compound & case & functional & remark & mean length of the Be atom's bonds to the host (in the top atomic layer (a site that bears an adatom)) [Å] & mean length of the Be atom's bonds to the host (in the third atomic layer) [Å] \\
\hline
H-covered GaN(0001)-2×2 with N adatoms & neutral Be atom on Ga's site, 1.05 nm² cell & r2SCAN+rVV10 & includes a rearrangement of the surface; the polar slab has an unscreened field & 1.73 & 1.70 \\